At the WC level, SrCaNH (Imma, no. 74) (remark: doubtful: it includes the strain energy of another functional's geometry) shows a formation energy referenced to the Fd-3m phases of Sr2NH and Ca2NH of 20.16 meV atom⁻¹.
At the MVS level, neutral Sb_Ni (5-fold site) in Sr2PtNi3Sb4 (P-4m2, no. 115) (supercell size: 30 atoms) shows a density of states N(E) averaged over approximately EF ± 0.4 eV of 0.448 states/eV per atom.
According to GGA-PBEsol, ordered Sc2Ga0.5Al0.5N (P-6m2, no. 187) has a bulk elastic modulus of 114 GPa.
At the GGA-PBEsol level, a 2D sheet of PdCo2Ta4Se12 shows a unit-cell edge length a of 3.358 Å, a b lattice parameter of 18.00 Å and a separation of the outermost nuclei along the surface normal of 5.170 Å.
According to r2SCAN meta-GGA, Cd3SnS2Te2 (Pmm2, no. 25) has a unit-cell edge length a of 4.139 Å, a b lattice parameter of 5.834 Å, a c of 8.319 Å, a D_calc of 6.409 g/cm^3, an average nearest-neighbor distance of 2.826 Å and a mean Te–neighbor distance (6 nearest neighbors) of 3.027 Å.
At the optB88-vdW level, the (110) surface of OsAl (Pm-3m) (12.7 Å film) shows an E_vac − EF of 5.15 eV.
According to B1WC, neutral H_i in SrPtO3 (Cmcm, no. 63) (supercell size: 30 atoms) has a calculated gap between the highest occupied and lowest unoccupied levels of 1.031 eV, a total spin magnetic moment of the cell of 0.996 Bohr magnetons and a largest single-site spin moment (m_max) of 0.306 Bohr magnetons.
At the r2SCAN meta-GGA level, In5Sn2Bi5 (C2/m, no. 12) (remark: doubtful: it relaxed to a cell whose proportions differ from the given one's by over 8%) shows a density of states N(E) averaged over approximately EF ± 0.4 eV of 0.471 states/eV per atom.
At the r2SCAN meta-GGA level, neutral V_Y in RbLi2YCl6 (R-3, no. 148) (supercell size: 40 atoms, reference: pure elements) shows a defect formation enthalpy ΔHf of 14.07 eV.
At the HSE06 hybrid DFT level, M′-type SmTaO4 (remark: doubtful) shows a calculated largest eigenvalue gap in the neighborhood of the Fermi level of 4.431 eV. When SmTaO4 (monoclinic) is measured, the optical gap is 3.68 eV (diffuse reflectance).
At the HSE06 hybrid DFT level, the Ag5Cu (010) surface (Amm2, no. 38) (t_film = 8.4 Å) shows a density of states N(E) averaged over approximately EF ± 0.2 eV of 0.253 states/eV per atom.
At the SOGGA level, Ga_Sn in Ba2ZrSnO6 (Fm-3m, no. 225) (site fraction 1/4) (remark: doubtful) shows a total spin magnetic moment of the cell of 0.000 Bohr magnetons and a largest single-site spin moment (m_max) of 0.000 Bohr magnetons.
According to LDA (VWN), ScPt5As (P4/mmm) (remark: doubtful: the average over energy may be far from the value at the Fermi level itself, and can even change the other way) has a density of states N(E) averaged over approximately EF ± 0.4 eV of 0.263 states/eV per atom.
At the r2SCAN meta-GGA level, Zn_Al (next to 3 Ni) in CoNiAl6 (P-6m2, no. 187) (4.17% Zn substitution) shows a unit-cell edge length a of 4.130 Å, a c of 7.501 Å, an average distance from the impurity site to the 3 nearest atoms of 2.423 Å and a lattice volume change on a per-atom basis of -0.228 %.
According to r2SCAN meta-GGA, PtHg4Cu3 (Pmmm, no. 47) has a volume of 16.6 Å^3/atom.
According to GAM, RuPt8 (I4/mmm, no. 139) has a density of states N(E) averaged over approximately EF ± 0.2 eV of 1.961 states/eV per atom.
According to evGW0@r²SCAN, cinnabar-type HgSe has a calculated largest eigenvalue gap in the neighborhood of the Fermi level of 1.546 eV and a calculated gap between the highest occupied and lowest unoccupied levels of 1.546 eV. As measured, HgSe (F-43m) has a band gap of 0.0 eV (zero-gap material).
According to HSE06 hybrid DFT, Fe_Ga in MnGa4 (R-3m, no. 166) (site fraction 1/24) has a density of states N(E) averaged over approximately EF ± 0.4 eV of 0.260 states/eV per atom, a spin polarization near the Fermi level of -9.94 %, a total spin magnetic moment of the cell of 3.072 Bohr magnetons and a largest single-site spin moment (m_max) of 3.049 Bohr magnetons.
According to optPBE-vdW, Bi substituting for Zr in Hf3Zr2CN4 (I4/mmm) (1 in 10) (remark: doubtful) has a density of states N(E) averaged over approximately EF ± 0.4 eV of 0.269 states/eV per atom.
According to r2SCAN meta-GGA, the (10-10) surface of Ti2Co3Ga (P-3m1) (10.6 Å film) (remark: doubtful) has a magnetic moment of 0.38 μB/atom.
According to PET-MAD-S 1.6 (machine-learned potential), Hf5Ga (Cmmm, no. 65) has a formation enthalpy of -0.13 eV/atom.
At the HSE06 hybrid DFT level, ordered InP0.2As0.6Sb0.2 (Imm2, no. 44) shows a calculated Eg^dir of 0.315 eV and a reciprocal of the direction-averaged inverse hole effective mass of 0.063 mₑ.
At the HSE06 hybrid DFT level, the InMnF3 (100) surface (C2/m, no. 12) (t_film = 21.6 Å) (remark: not the ground state) shows an average nearest-neighbor distance of 2.099 Å, a vertical distance between the film's topmost and bottommost nuclei of 20.03 Å and a smallest interatomic separation of 1.984 Å.
At the r2SCAN meta-GGA level, Fe2Pd8Sb (C2/m, no. 12) shows a volume of 15.1 Å^3/atom.